Simulation summary

Sn$_2$SiGe$_3$ in Cmc2$_1$; PW91 (remark: doubtful: it includes the strain energy of another functional's geometry); energy of mixing from SiGe and SnGe in the P63mc structure 9.41 meV/atom
NiIrGe in P4/nmm; PBEsol; lattice constant a 3.586 Å; lattice constant c 6.091 Å